Calculated properties

Within OFR2, ZrHf$_2$N (Cmmm) is found to have a DOS near E$_F$ (about ±0.2 eV) of 0.441 states/eV per atom and an average electron speed at the Fermi level of 4.004 10⁵ m/s.
Within r²SCAN, Ru2RhAl3 (Cmmm) is found to have an average volume per atom of 13 Å³/atom.
Within PBEsol, InLi$_2$ (I4/mmm) (lattice fixed to that of Mg$_2$In) is found to have a DOS near E$_F$ (about ±0.2 eV) of 0.351 states/eV per atom, a direction-averaged ω$_p$ of 6.386 eV, an ab-plane unscreened plasma frequency of 6.934 eV, a Drude plasma energy ħω_p along the c axis of 5.120 eV, a direction-averaged ρλ of 12.92 10⁻¹⁶ Ω m² and a bulk resistivity × MFP, basal plane of 11.32 10⁻¹⁶ Ω m².
NbNa$_3$Se$_4$ (I$\bar{4}$3m) was studied in r²SCAN, where its direction-averaged hole mass m$_h$ (harmonic mean) equals 0.673 m₀.